DFT results

crystal & system & theory & remark & −k_B d ln k_des/d(1/T) of the gaseous product at 250 °C [eV] & log10 of the frequency factor for desorption of the gaseous product in s⁻¹ at 250 °C & log10[k_des(product) (s⁻¹)] at 250 °C \\
\hline
methyl-functionalized amorphous SiO2 (model of SiOCH) with 2.8 Si-CH3/nm² and 1.4 OH/nm² & reaction O-H* + Al(iBu)3 → O-Al(iBu)2* + isobutane (Al(iBu)3 = triisobutylaluminium), at a gas pressure of 10 Pa, in a 1.45 nm² simulation cell & transition-state theory on r²SCAN+rVV10 & not checked against measurements; one patch of a glass that a learned potential made; the slab may have a lower form & 0.28 & 15.5 & 12.8 \\